PBEsol at r2SCAN's lattice gives N on O's site next to N on O's site in InGaZnO4 in P2/m (Ga and Zn ordered in rows, charge +3, C1 symmetry, local vibrational mode: the only one found about its light atoms, mainly a stretch of N-N) (remark: its lab check passed, but had no case like this; further local modes may be missing) a mode frequency (harmonic) of 1839 cm^-1.